PBEsol run on K2AgAsSeS3 in Cm finished: average distance from the K site to its 4 nearest neighbors = 3.134 angstrom